DFT results

Formula, Case, Theory, Remark, Passivation reaction energy (negative if exothermic) exchanging atoms with Ge and α-Ga (Fermi level at mid-gap of GaN) [eV]
Ga dangling bond (backed by three N) with Ge in place of the Ga near the interface of SiO2 on the polar faces of GaN, "interface 1 (SiO2 on Ga-polar GaN(0001)), 0.7 Å into the GaN", hybrid DFT (HSE06), one site in one model; a hybrid's energy for a metal is a doubtful reference; not checked against measurements, 1.18